Crystal & Symmetry & Case & Theory & Remark & Result \\
\hline
YTaGe & No. 129 & - & vdW-DF3-opt1 & - & average DOS within approximately ±0.2 eV of the Fermi level 0.996 states/eV per atom \\
zincblende mercury(II) selenide & - & iridium at the mercury position (Ir_Hg), substitution level 1/16 & mBEEF & doubtful: it includes the strain energy of another functional's geometry & substitution energy 2.27 eV \\
ScZrPtPd & No. 216 & (1 1 0)-oriented surface, 4.6 Å slab & WC & - & WF 3.17 eV \\
Na2MnBr2Cl2 & Pmm2 & - & GW (G₀W₀@r2SCAN) & - & computed band-gap energy 5.70 eV \\
δ′-dititanium nitride & No. 141 & (1 0 1)-oriented surface, 11.2 Å slab & HSE & - & average DOS within approximately ±0.2 eV of the Fermi level 0.450 states/eV per atom \\
Hf4ZnSnN2 & No. 187 & oxygen at the nitrogen position (O_N), substitution level 1/8 & r²SCAN & - & average DOS within approximately ±0.4 eV of the Fermi level 0.347 states/eV per atom \\
Co4NiCu & No. 156 & (11-20)-oriented surface, 7.4 Å slab & r²SCAN & - & magnetic moment per atom 1.36 Bohr magnetons per atom \\
CdGeBr4 & No. 12 & - & r2SCAN+rVV10 & - & electron effective mass m* 0.47 m_0 \\
Hf2Ti2N3 & C2/m & (001) surface, 10.1 Å film & r²SCAN & - & WF 3.50 eV \\
SrAg6As2 & P4/mmm & In substituting for Ag (site 1 of 3), 1 in 24 & HSE & - & average DOS within approximately ±0.4 eV of the Fermi level 0.268 states/eV per atom \\
Y6CoCu5 & Immm & (001) surface, 7.2 Å film & r2SCAN+rVV10 & doubtful: it includes the strain energy of another functional's geometry & γ_surf 1.33 J/m2 \\
SrCaSn & No. 216 & (1 1 0)-oriented surface, 8.2 Å slab & TASK & - & valence band maximum below the vacuum level 3.05 eV \\
BaCu2Al & - & (11-20) film, about 13 Å thick (on the ordered crystal's own axes) & HSE & - & computed band-gap energy 0.00 eV \\
L12 TaRh3 & - & chromium at the rhodium position (Cr_Rh), substitution level 1/24 & rMS-RPBEl & - & average DOS within approximately ±0.4 eV of the Fermi level 0.522 states/eV per atom; electron spin polarization in an energy window around E_F 2.40 %; largest on-site spin moment 2.725 μ_B \\
Ti4CoPd & No. 123 & - & r²SCAN & - & lattice parameter a 3.036 Å; c lattice constant 9.876 Å \\
TiAu5Zn4 & No. 123 & - & GGA-PBEsol & doubtful: two programs disagree under PBEsol & magnetic moment per atom 0.08 Bohr magnetons per atom \\